First-principles data

1. Mo1 P4 Si1 in R3m: DFT (r2SCAN) formation energy -0.23 eV per atom
2. gallium antimonate (100) in I41md: DFT (r2SCAN) ionization potential (IP) 8.04 eV
3. Ge2 Sn1 Te3 in P3m1, temperature: 300: Boltzmann equation in r2SCAN+rVV10 orientation-averaged phonon thermal conductivity at room temperature from r²SCAN Boltzmann transport calculations 1.87 W/(m·K), smallest eigenvalue of the κ_L tensor at room temperature (r2SCAN-BTE) 1.29 W/(m·K), ratio of largest to smallest principal lattice thermal conductivity at room temperature from the phonon Boltzmann equation at the r²SCAN level 1.67, average phonon broadening relative to mode frequency at room temperature from the BTE with the r2SCAN functional 2.30 %, fractional contribution of intermode tunnelling to κ_ph at room temperature from the phonon Boltzmann equation in r2SCAN 10.00 %
4. Ge1 Ta2 V3 in P63/mmc: DFT (r2SCAN) elastic shear modulus 70 GPa, E 189 GPa